Compound, Space group, Theory, Enthalpy of formation [eV per atom]
Mo₂Sn₃Se₁₀, C2/m, r2SCAN+rVV10, -0.38